diamond cubic Si [Fd$\bar{3}$m, no. 227], Zn-F pair (Zn$_{Si}$–F$_{i}$), charge 0, spin 1/2, about Cs symmetry, nucleus: Si with 3 Si at 2.32 to 2.34 Å and 1 Zn at 2.51 Å, with the most spin / r²SCAN on HSE06 geometries (remark: the isotropic part lacks core polarization) / isotropic hyperfine constant a(²⁹Si) -93.3 MHz / A$_{dip}$(²⁹Si) (A∥ = A$_{iso}$ + 2A_dip) -37.8 MHz